DFT results

cubic Y-Pd-Zn-In compound YPdZnIn (space group F-43m) was studied in r²SCAN, where its G-modulus equals 30.6 GPa, its Young's modulus equals 82.9 GPa, its Poisson ratio (ν) equals 0.35, its density ρ equals 8.05 g/cm³, its bulk modulus equals 94.7 GPa and its universal anisotropy index A^U equals 0.98. Within r²SCAN, cubic Mn-W-Al compound Mn2WAl (space group Fm-3m) is found to have a G-modulus of 80.0 GPa, a Young's modulus of 204 GPa, a Poisson ratio (ν) of 0.27, a density ρ of 9.34 g/cm³, a bulk modulus of 150 GPa and a universal anisotropy index A^U of 2.3. rhombohedral Hf-Rh-In compound Hf2Rh3In2 (space group R-3m) was studied in r²SCAN, where its G-modulus equals 58.6 GPa, its Young's modulus equals 155 GPa, its Poisson ratio (ν) equals 0.33, its density ρ equals 11.4 g/cm³, its bulk modulus equals 148 GPa and its universal anisotropy index A^U equals 0.47. tetragonal Sc-Pt-Ga compound Sc2Pt9Ga (space group P4/mmm) was studied in r²SCAN, where its G-modulus equals 89.9 GPa, its Young's modulus equals 238 GPa, its Poisson ratio (ν) equals 0.32, its density ρ equals 17.1 g/cm³, its bulk modulus equals 226 GPa and its universal anisotropy index A^U equals 0.25. Within r²SCAN, SrMgInAl2 (space group Imm2) is found to have a G-modulus of 37.4 GPa, a Young's modulus of 89.3 GPa, a Poisson ratio (ν) of 0.19, a density ρ of 3.75 g/cm³, a bulk modulus of 48.6 GPa and a universal anisotropy index A^U of 0.11. Pd2SbTe2 (space group P63/mmc) was studied in r2SCAN+rVV10, where its G-modulus equals 28.5 GPa, its Young's modulus equals 75.2 GPa, its Poisson ratio (ν) equals 0.32, its density ρ equals 8.56 g/cm³, its bulk modulus equals 67.1 GPa and its universal anisotropy index A^U equals 0.41. tetragonal Sc-Mg-Pd compound Sc3MgPd2 (space group P4/mmm) was studied in r²SCAN, where its G-modulus equals 36.5 GPa, its Young's modulus equals 95.0 GPa, its Poisson ratio (ν) equals 0.30, its density ρ equals 5.27 g/cm³, its bulk modulus equals 75.8 GPa and its universal anisotropy index A^U equals 0.50. HfTa2Fe9 (space group R-3m) was studied in r²SCAN, where its G-modulus equals 102 GPa, its Young's modulus equals 259 GPa, its Poisson ratio (ν) equals 0.26, its density ρ equals 10.8 g/cm³, its bulk modulus equals 182 GPa and its universal anisotropy index A^U equals 0.12. MgCdO2 (space group Pmmn) was studied in r²SCAN, where its G-modulus equals 77.1 GPa, its Young's modulus equals 198 GPa, its Poisson ratio (ν) equals 0.29, its density ρ equals 6.22 g/cm³, its bulk modulus equals 155 GPa and its universal anisotropy index A^U equals 0.12. SrY2Ni4Ga2 (space group C2/m) was studied in r²SCAN, where its G-modulus equals 34.4 GPa, its Young's modulus equals 91.5 GPa, its Poisson ratio (ν) equals 0.33, its density ρ equals 6.36 g/cm³, its bulk modulus equals 87.5 GPa and its universal anisotropy index A^U equals 1.0. Within r2SCAN+rVV10, Nb3Cl8 (space group P-3m1) is found to have a G-modulus of 19.8 GPa, a Young's modulus of 49.7 GPa, a Poisson ratio (ν) of 0.26, a density ρ of 3.87 g/cm³, a bulk modulus of 27.5 GPa and a universal anisotropy index A^U of 4.6. In experiments on Nb3Cl8 (P-3m1), the density is 3.87 g/cm³ (hexagonal, X-ray density). rhombohedral La-Pd-Al compound La2Pd6Al (space group R-3m) was studied in r²SCAN, where its G-modulus equals 37.4 GPa, its Young's modulus equals 101 GPa, its Poisson ratio (ν) equals 0.35, its density ρ equals 9.12 g/cm³, its bulk modulus equals 116 GPa and its universal anisotropy index A^U equals 0.19. Within r²SCAN, NiAuSb (space group F-43m) is found to have a G-modulus of 20.0 GPa, a Young's modulus of 57.0 GPa, a Poisson ratio (ν) of 0.42, a density ρ of 11.4 g/cm³, a bulk modulus of 122 GPa and a universal anisotropy index A^U of 0.04. Sr2Al3Si (space group Pmm2) was studied in r²SCAN, where its G-modulus equals 39.7 GPa, its Young's modulus equals 93.8 GPa, its Poisson ratio (ν) equals 0.18, its density ρ equals 2.95 g/cm³, its bulk modulus equals 46.7 GPa and its universal anisotropy index A^U equals 0.42. Rh2GeSb (space group Pmn21) was studied in r²SCAN, where its G-modulus equals 77.3 GPa, its Young's modulus equals 200 GPa, its Poisson ratio (ν) equals 0.29, its density ρ equals 9.83 g/cm³, its bulk modulus equals 161 GPa and its universal anisotropy index A^U equals 0.21. Within r²SCAN, AuCu3-type LaPb3 is found to have a G-modulus of 17.8 GPa, a Young's modulus of 47.9 GPa, a Poisson ratio (ν) of 0.35, a density ρ of 10.4 g/cm³, a bulk modulus of 52.3 GPa and a universal anisotropy index A^U of 1.3.